Hg4 Se4 Sn1 Te1 (R3m) by r2SCAN meta-GGA (remark: doubtful) → N(E) within ~0.2 eV of EF 0.261 states/eV per atom